Simulation summary

crystal	space group	case	theory	remark	result
gas-phase ion-pair formation e⁻ + TaCl4(OiPr) → TaCl3(OiPr)⁺ + Cl⁻ + e⁻	-	-	B2GP-PLYP-D3(BJ)//ωB97X-D3(BJ)	not checked against measurements	thermochemical threshold Eth(0 K) 6.63 eV
amorphous In-Ga-Zn oxide (In:Ga:Zn = 1:1:4)	-	O atom (bonded to 2 In and 2 Zn; to 2 In and 1 Zn without the defect; 2.69 Å from the defect) at interstitial H (charge -1; as H on metal; nearest metals Zn at 1.7 Å, In at 1.9 Å, Zn at 2.5 Å, In at 2.9 Å and Zn at 3.2 Å)	HSE06 on r2SCAN geometries	such values missed their lab check; a learned potential made the glass; usually not the lowest form at this charge	¹⁷O quadrupole coupling constant (C_Q) -2.15 MHz
pair of neutral He and Ar atoms in vacuum	-	lowest electronic state found, relative to the separate atoms	scalar-relativistic MP2	the same calculation in r2SCAN missed its lab check on noble gases' repulsion below 80 eV	pair interaction energy at an interatomic distance of 0.6 Å 77.13 eV; pair interaction energy at an interatomic distance of 0.7 Å 50.20 eV; pair interaction energy at an interatomic distance of 0.8 Å 36.08 eV; pair interaction energy at an interatomic distance of 0.9 Å 27.03 eV; pair interaction energy at an interatomic distance of 1 Å 20.12 eV; pair interaction energy at an interatomic distance of 1.1 Å 14.88 eV
unsupported (112) nanosheet comprising 8 cationic layers of t-HfO₂ (P42/nmc)	-	indexed on a 3.6 × 3.6 × 5.2 Å cell, at +3% biaxial strain, bare	r2SCAN+rVV10	not checked against measurements; the film left that phase as it relaxed, and what it became depends on the search; the k-mesh can miss a band edge	mean IE of the two faces 7.11 eV; Eea averaged over the two sides 2.05 eV; calculated VBM–CBM gap (counting any surface states) 5.1 eV
amorphous In-Ga-Zn-O (In:Ga:Zn = 4:1:1)	-	O atom (bonded to 4 In; 4.00 Å from the defect) at interstitial H (charge -1; as H on metal; nearest metals In at 1.8 Å, In at 1.9 Å, Zn at 3.1 Å, In at 3.3 Å and Ga at 3.3 Å)	r2SCAN	not checked against measurements; a learned potential made the glass; usually not the lowest form at this charge; without the cell's charged background, about 0.2 eV higher per unit of positive charge; with the core hole its sign may differ	initial-state O 1s binding energy relative to the average for oxygen in the defect-free film 0.12 eV; initial-state chemical shift of the O 1s XPS binding energy from the same atom's defect-free value 0.01 eV
gaseous AlO(OH)	-	name: hydroxooxoaluminium	r2SCAN-D4//ωB97X-D3(BJ)	not checked against measurements	ionisation energy (vertical) 9.92 eV; ionization energy (adiabatic) 9.64 eV; vertical electron affinity (VEA) 0.88 eV; electron affinity E(optimized neutral) − E(optimized anion) 1.37 eV; vertical detachment energy (VDE) of the anion 2.18 eV
a single Ir adatom on bare TiN(100)	-	-	r2SCAN+rVV10	-	distance to the closest Ti atom at the transition state for the easiest surface hop 2.36 Å; adatom z coordinate at the saddle point of the easiest hop, with the clean surface's topmost atom at z = 0 1.99 Å; QTAIM (Bader) charge at the saddle point of the lowest-barrier hop -0.85 e; adatom local spin magnetic moment, magnitude, by Hirshfeld analysis at the saddle of the minimum-barrier hop 0.00 μB
H⁻ formation from gaseous RhHF₂ by electron-induced ion-pair dissociation, leaving RhF₂⁺	-	-	ωB97M-V//ωB97X-D3(BJ)	not checked against measurements	thermochemical threshold Eth(0 K) 12.01 eV
cleavage of the W–O bond by H₂O₂ (O–O bond retained) in water for the WO₂(OH)-OWO₂OH cluster model of WO₃	-	3 further explicit waters, etchant at 1 mol/L, a path on which the metal first binds the new group	LC-ωPBE-D3(BJ)/SMD//B3LYP-D4	this method missed its lab check; includes the metal's uptake of water; the metal may hold too few waters; forms with a further bridge, which can be much lower, were left out	Gibbs free energy of the product complex relative to the separated reactants at 25 °C -3.6 kJ mol⁻¹
Cu (111), bare	-	reaction Mo(MeCp)(CO)2(NO) → O* + C8H7MoNO2* (Mo(MeCp)(CO)2(NO) = dicarbonyl(methylcyclopentadienyl)(nitrosyl)molybdenum), 0.88 nm² cell, gas at 10 Pa	transition-state theory on rev-vdW-DF2//r2SCAN+rVV10	this method missed its lab check on sticking probabilities; with estimated vibrations	base-10 logarithm of the per-site net rate in s⁻¹ at 150 °C, assuming no competing reactions -3.2; base-10 logarithm of the per-site net rate in s⁻¹ at 250 °C, assuming no competing reactions -3.0; base-10 logarithm of the per-site net rate in s⁻¹ at 350 °C, assuming no competing reactions -2.9; base-10 logarithm of the per-site net rate in s⁻¹ at 450 °C, assuming no competing reactions -3.9
the reaction Co(CH2CCH2)* → Co* + CH2CCH2* on Co(0001)	-	-	RPBE//rev-vdW-DF2	this method puts whole depositions too far uphill; the program warned about an electronic state	ΔE_rxn (species adsorbed separately) 0.12 eV
gaseous RuH(acac)2Cl(CO)	-	acac: acetylacetonate	ωB97X-D3(BJ)	a species has a lower, rearranged form	total dipole moment 5.77 D
amorphous In-Ga-Zn oxide (In:Ga:Zn = 2:2:1)	-	Zn atom (bonded to 6 O at 1.99 to 2.37 Å), defect-free, quenched sample 3	r2SCAN with semicore states	such values missed their lab check; a learned potential made the glass	⁶⁷Zn NMR quadrupolar coupling parameter C_Q 19.7 MHz
cyclo[CH(O)CHCHCHCHCH] adsorbed on Ru(10-11)	-	-	rev-vdW-DF2	-	shortest adsorbate-to-substrate O–Ru bond distance 2.09 Å; shortest adsorbate-to-substrate C–Ru bond distance 2.13 Å; adsorbate O–C bond length 1.46 Å; longest C–C bond in the adsorbed species 1.51 Å
gas-phase reaction GeEt4 + HF → GeEt3F + C2H6	-	-	transition-state theory on r2SCAN-D4//PBE0-D3(BJ)	not checked against measurements; the barrier from the reactants' complex may be much higher	lg(k′/s⁻¹) at 200 °C and 100 Pa coreactant partial pressure, pseudo-first-order -10.4; lg(k′/s⁻¹) at 300 °C and 100 Pa coreactant partial pressure, pseudo-first-order -8.0; lg(k′/s⁻¹) at 400 °C and 100 Pa coreactant partial pressure, pseudo-first-order -6.3
aluminium nitride	-	Zr atom occupying an Al lattice site	DD-RSH-CAM	this method missed its lab check on levels	ZPL energy for hole capture by the 0 charge state 5.20 eV; reorganisation energy λ for hole capture by a centre of charge 0 0.84 eV; ⟨ħω⟩ (h⁺ capture, initial q = 0) 81 meV; lower bound on the electron–phonon coupling strength (Huang–Rhys S) for hole capture at defect charge 0 10.3; classical barrier ΔEb for non-radiative hole capture in the 0 charge state 5.69 eV; emission peak energy for radiative hole capture in charge state 0 4.36 eV
α-quartz silicon dioxide	P3₂21, #154	Ag at an interstitial site, net spin 1 μB at charge 0 and 0 μB at charge -1, in a metastable form at charge -1	DD-r2SCAN	one charge is never the lowest (negative U); such values missed their lab check	vertical luminescence energy for conduction-band electron capture, initial defect charge 0 1.25 eV; vertical optical ionization energy, electron to the conduction band, initial charge state -1 4.23 eV; vertical optical emission energy, defect to valence band, charge -1 before capture 6.35 eV; vertical excitation energy from the VBM to the defect level, initial charge state 0 9.33 eV
the aqueous cleavage of the Ge-Ge bond of GeH2(GeH3)-GeH3 (a cluster model of germanium) by HF2⁻ with NH4⁺	-	3 further explicit waters, etchant at 1 mol/L, its parts already together, an alternative to the lowest path found, direct path with no adduct	LC-ωPBE-D3(BJ)/SMD//B3LYP-D4	this method missed its lab check; rough, as a constrained structure stands in for a saddle; ωB97M-V's barriers for Ge and SiGe are far above those from measured etch rates	Gibbs free energy of activation ΔG‡ at 25 °C for the greatest climb from the reactants or any previously reached minimum 174.3 kJ mol⁻¹
amorphous InGaZnO4 (cooled at 270 K/ps)	-	O atom (bonded to 2 Ga and 1 Zn; 3.64 Å from the defect) at an O vacancy (charge +2; the missing O was bonded to 1 In and 2 Zn; nearest metals Zn at 2.6 Å, Zn at 2.7 Å, In at 3.1 Å, Zn at 3.5 Å and Ga at 3.6 Å)	HSE06 on r2SCAN geometries	such values missed their lab check; a learned potential made the glass; includes a lasting rearrangement of the glass	¹⁷O quadrupole coupling constant (C_Q) 4.33 MHz
gaseous O2	-	name: oxygen	ωB97M-V//ωB97X-D3(BJ)	-	O 2p character of the added electron's orbital in the geometry-optimised anion 98 %; excess-electron orbital RMS radius (optimised anion) 1.2 Å
bare bixbyite Y2O3(111)	-	reaction Y* + 3 HCl(g) + NH3(g) → Y vacancy holding 3 H + YCl3(NH3)(g) at a top Y atom (originally bonded to 5 O), 1.94 nm² cell	HSE06-D3(BJ)//r2SCAN+rVV10	not checked against measurements	overall reaction energy, normalised to the number of atoms removed -1.69 eV
Si(100)-(2×1), with one H on each dimer atom	-	reaction Si-H* + RuO4 → Si-(RuO4·H)*, 1.18 nm² cell	optB88-vdW//r2SCAN+rVV10	r2SCAN+rVV10 missed its lab check on barriers; a lower path may exist; a lower, reacted state exists; an electron probably moves on adsorption	activation barrier from the adsorbed state 0.08 eV
clean Si-Co-Si trilayer-terminated CoSi₂(111)	-	C atom (bonded to 2 H and C, and to Si of the surface; one of 2 alike) of intact adsorbed C2H4, coverage 0.91 per nm²	PBEsol ΔSCF on r2SCAN+rVV10 geometries	its lab check passed, but had no case like this	C 1s binding energy (referenced to the Fermi level, calibrated to one measured line) 283.65 eV
oxygen vacancy in amorphous In–Ga–Zn–O (In:Ga:Zn = 3:1:1)	-	mean over samples	HSE06	a learned potential made the glass; not checked against measurements; the RPA puts such levels lower in energy; some of its traps are shallow in r2SCAN, and may ionise in a larger cell	CTL (+2/0) depth from the CBM, most stable site at each charge -0.43 eV